First-principles data

## hydrogenation of the surface acac ligand to Hacac* by CH3OH*, leaving CH3O*, on Mo(321), Hacac: acetylacetone (enol), acac: acetylacetonate
r2SCAN+rVV10//rev-vdW-DF2 results
remark: the same calculation in rev-vdW-DF2 missed its lab check
activation energy relative to the separately adsorbed reactants: 0.46 eV

## reaction Ir(EtCp)(chd)* + O* → Ir(EtCp)* + cyclo[CH(O)CHCH2CH2CHCH]* on Ir(211), chd: 1,3-cyclohexadiene
r2SCAN+rVV10//rev-vdW-DF2 results
remark: the same calculation in rev-vdW-DF2 missed its lab check; the path may rise further; the barrier may be too low, as DFT didn't follow the whole path; a much lower path may exist; only an estimate, as no saddle converged
activation energy relative to the separately adsorbed reactants: 2.85 eV

## Rh(CH2CHCH2)2 + O → Rh(CH2CHCH2) + CH2CH(CH2)O reaction with all species adsorbed on Rh(211)
r2SCAN+rVV10//rev-vdW-DF2 results
remark: the same calculation in rev-vdW-DF2 missed its lab check; the path may rise further; a much lower path may exist; only an estimate, as no saddle converged; the slab's lower magnetic state isn't used
activation energy relative to the separately adsorbed reactants: 2.57 eV

## the reaction CH3C(O)2CHC(CH3)O* + O* → CH3C(O)2CHC(CH2)O* + OH* on Ru(10-15)
rev-vdW-DF2 results
remark: this method missed its lab check
activation energy relative to the separately adsorbed reactants: 1.23 eV